Simulation summary

the second transition state in the aqueous oxidation of the Si-H bond of SiH(SiH3)F-H (a cluster model of silicon) by HO2⁻ (3 further explicit waters, etchant at 1 mol/L, multistep oxidation; at this point: H-O forms, Si-H breaks, O-O breaks and H transfer) was studied in B3LYP-D4/C-PCM, where its distance between the central Si and the leaving H equals 1.618 Å and its imaginary-mode frequency ν_i (magnitude) equals 718 cm⁻¹.

interstitial Cl in amorphous InGaZnO4 (at a site where it rests at charge -1 as a chloride ion, with Cl bonded to Zn at 2.39 Å, Ga at 2.57 Å, In at 2.57 Å, Fermi level at the conduction band minimum, against ½Cl2) was studied in HSE06 (remark: a learned potential made the glass; not checked against measurements; one site in one model), where its formation energy in charge state -1 equals 0.24 eV.

C on Si's site next to interstitial Na in diamond cubic Si (Fd-3m) (net spin 0 μB at charge +1 and 1 μB at charge 0) was studied in HISS (remark: one charge is never the lowest (negative U); the pair isn't bound at some charges; such values missed their lab check), where its vertical absorption energy for exciting an electron from the defect at charge 0 to the conduction band equals 1.32 eV and its vertical emission energy for radiative capture of a hole by the defect in charge state 0 equals 0.10 eV.

Within r2SCAN ΔSCF on r2SCAN+rVV10 geometries, a surface Hf atom (bonded to 4 O and 3 Cl, and to O of the adsorbate; 1.9 Å below the adsorbate-free surface's top heavy atom) beside intact adsorbed HCOOH on chlorinated monoclinic HfO2(-111), with 2.3 terminal Cl and 6.9 bridging Cl per nm² (coverage 0.76 per nm²) (remark: its lab check passed, but had no case like this; its calibration, in a metal, may not carry over; less sure for a transition metal in a compound) is found to have a Hf 4f7/2 binding energy (referenced to the vacuum level of the adsorbate-free surface, calibrated to one measured line) of 23.53 eV.

An O atom (bonded to 2 Ga and 1 Zn; 3.23 Å from the defect) at an O vacancy with one H 3.6 Å away (charge -1; as H on metal; the missing O was bonded to 1 Ga and 3 Zn; the metals nearest to the vacant site are Zn at 1.2 Å, Ga at 1.6 Å, Zn at 2.4 Å, Ga at 3.0 Å and Ga at 3.5 Å) in non-crystalline In–Ga–Zn oxide with [In]:[Ga]:[Zn] = 1:3:2 was studied in r2SCAN (remark: such values missed their lab check; a learned potential made the glass; metals trap two of the electrons, and in HSE06 such forms are almost never as stable as charge +1; the sign means little, as η is near 1), where its ¹⁷O quadrupolar coupling constant C_Q equals -5.44 MHz and its electric field gradient asymmetry parameter equals 0.95.

Mg_Ni at the Σ3 (111)[1-10] STGB in CsCl-type NiAl (solute coverage of one atom per 0.57 nm²) was studied in r2SCAN (remark: not checked against measurements; the fracture surfaces are metastable), where its solute-induced change in the work of separation per solute atom in the Rice-Wang model, lowest-energy site on either fracture surface (negative = embrittling) equals -1.92 eV, its ΔW_sep per unit area with the solute on its preferred fracture surface, at the most stable site equals -0.54 J/m² and its E_seg^FS (substitutional in bulk NiAl → lowest-energy site on either fracture surface, negative = bound) equals -2.24 eV.

one oxygen atom introduced into the amorphous Mo2C structure (averaged over supercells, half-occupancy condition for the most stable site with an ideal triplet O2 gas) was studied in PBEsol on rescaled r2SCAN geometries (remark: not checked against measurements; a most stable site has a host atom moved to another place, and a lower one may have been missed; a learned potential made the glass), where its log₁₀(p/bar) of the gas at 25 °C equals -78.7 and its log₁₀(p/bar) of the gas at 100 °C equals -61.0.

The Co(Ti) defect in rutile TiO2 (net spin moment: 1 μB for charge 0, 2 μB for charge -1, metastable defect configuration for charge -1) was studied in r2SCAN (remark: the same atoms are lower as another defect; a lower electronic state was found; depends on the cell's size; such values missed their lab check), where its Franck–Condon relaxation energy in charge state 0 after a vertical transition from charge state -1 equals 0.82 eV, its Huang–Rhys S of the final charge state 0 after a vertical transition at the geometry of charge state -1 equals 19, its energy of the effective phonon mode at charge 0, 1D configuration coordinate for the 0/-1 transition equals 34 meV, its Franck–Condon relaxation energy in charge state -1 after a vertical transition from charge state 0 equals 0.89 eV, its Huang–Rhys S of the final charge state -1 after a vertical transition at the geometry of charge state 0 equals 20 and its energy of the effective phonon mode at charge -1, 1D configuration coordinate for the 0/-1 transition equals 37 meV.

Within BEEF-vdW on rev-vdW-DF2 geometries, an ordered monolayer of the carboxylic acid C8H8O2 (R-COOH → RCOO* + ½ H2, R = benzyl) on clean cobalt (0001) surface (2-molecule cell, 3.81 molecules/nm²) (remark: this kind of calculation missed its lab check; such changes were mostly too negative) is found to have an overlayer-induced change in work function ΔW of -1.02 eV.

a single Mn adatom on monolayer MoS2 (unreacted with the surface) was studied in PBEsol (remark: the same calculation in r2SCAN+rVV10 missed its lab check), where its adsorption energy relative to the isolated gas-phase atom (positive = exothermic) equals 1.66 eV.

The Fe(Sn) defect in tetragonal rutile SnO2 (most stable geometry for each charge state) was studied in DD-r2SCAN (remark: the supercell may bias an open shell's anisotropy; not checked against measurements), where its strain derivative of the defect formation energy, dE_f/dε, for biaxial tension in the (001) plane, q = -1, E_F at the VBM equals 11 meV/% and its strain derivative of the defect formation energy under uniaxial tension along [100], charge state -1, Fermi level at the VBM equals 2 meV/%.

Within LC-ωPBE-D3(BJ)/SMD//B3LYP-D4, neutral hydrolysis in water of the Ge–O bond in the Ge silicate cluster model GeF3–OSi(OH)3 (in pure water, 3 extra waters treated explicitly, associative pathway other than the most favorable one found) (remark: this method missed its lab check) is found to have a maximum Gibbs energy rise from the reactants or any minimum to a later transition state at 25 °C of 51.8 kJ mol⁻¹.

Sn on Si's site next to interstitial O in α-quartz SiO2 (P3221) (in its lowest form at each charge) was studied in DD-r2SCAN (remark: not checked against measurements), where its (0/+) thermodynamic transition level above the valence band edge equals 3.44 eV, its linear pressure coefficient of ε(+1/0) − E_VBM equals 5 meV/GPa and its pressure coefficient of the depth of the (+1/0) charge transition level below the conduction band edge equals 124 meV/GPa.

Mg on Si's site next to interstitial O in 4H-SiC (P63mc) (4H polytype, charge -1, spin 1/2, on the quasi-cubic site of Si, about Cs symmetry, nucleus: Si with 1 O at 1.63 Å and 3 C at 1.84 to 1.85 Å, 2.63 Å from the atom with the most spin) was studied in HSE06 (remark: the isotropic part lacks core polarization), where its isotropic hyperfine interaction with the ²⁹Si nucleus equals -57.0 MHz and its silicon-29 dipolar hyperfine coupling constant (A∥ − A_iso)/2 equals -4.23 MHz.

An O atom (bonded to 1 In and 2 Ga; 3.21 Å from the defect) at an O vacancy (charge 0; the missing O was bonded to 1 In and 2 Ga; nearest metals In at 1.3 Å, Ga at 1.8 Å, Ga at 2.4 Å, In at 3.3 Å and Zn at 3.5 Å) in non-crystalline In–Ga–Zn oxide with [In]:[Ga]:[Zn] = 2:3:1 was studied in r2SCAN (remark: such values missed their lab check; a learned potential made the glass), where its ¹⁷O quadrupolar coupling constant C_Q equals 4.47 MHz and its electric field gradient asymmetry parameter equals 0.47.

The reaction TiCl4 → TiCl3* + Cl* (dissociative adsorption) on pristine Pd(111) surface (1.05 nm² surface cell) was studied in RPBE//r2SCAN+rVV10 (remark: not checked against measurements; its electronic state is in doubt), where its precursor-state adsorption energy before reaction (negative = bound) equals 0.32 eV, its reaction energy relative to the separated reactants equals 0.09 eV and its reaction energy ΔE, separated reactants → product, at the most favorable site found equals 0.08 eV.